compound; theory; remark; surface energy [J/m2]
sodalite-type Mg4P6N12S(321) slab; r2SCAN meta-GGA; may be polar; 2.30